Calculated properties

## Ga-doped antipolar orthorhombic Pbca ZrO<sub>2</sub> with 6.25% Ga on the cation sites and 1.56% charge-compensating O vacancies on the O sites, lattice-matched to the polar phase's (001) plane under +2% biaxial strain, own minimum-energy orientation, cation disorder from a single Zr<sub>30</sub>Ga<sub>2</sub>O<sub>63</sub> SQS
HSE06 on r2SCAN+rVV10 geometries results
remark: not checked against measurements
calculated band-gap energy (counting any defect levels): 5.17 eV

## Be+Hf co-substituted AlN in the zinc blende structure (cation site fractions: Be 8.33%, Hf 8.33%), cell and ions relaxed to zero stress, single Al<sub>40</sub>Be<sub>4</sub>Hf<sub>4</sub>N<sub>48</sub> SQS cell
HSE06 on r2SCAN+rVV10 geometries results
remark: not checked against measurements
relative energy (wurtzite phase = 0): 48.9 meV per formula unit

## GaN, Be-Mn pair (Be<sub>Ga</sub>–Mn<sub>Ga</sub>), charge +1, Cs symmetry, local vibrational mode: the 3rd highest of 3 found about its light atoms, in a phonon gap
PBEsol at r2SCAN's lattice results
remark: its lab check passed, but had no case like this
harmonic frequency ω: 417 1/cm

## amorphous indium gallium zinc oxide with an atomic ratio of In:Ga:Zn = 3:1:1, In atom (bonded to 5 O; 3.17 Å from the defect) at an O vacancy holding one H (charge -1; as H on metal; the missing O was bonded to 2 In, 1 Ga and 1 Zn; nearest metals Zn at 2.0 Å, Ga at 2.1 Å, In at 2.3 Å, In at 2.5 Å and In at 3.2 Å)
HSE06 on r2SCAN geometries results
remark: such values missed their lab check, which had only other elements; a learned potential made the glass; it may ionize in a larger cell; metals trap two of the electrons, and in HSE06 such forms are almost never as stable as charge +1
¹¹⁵In NQCC (C_Q): 284 MHz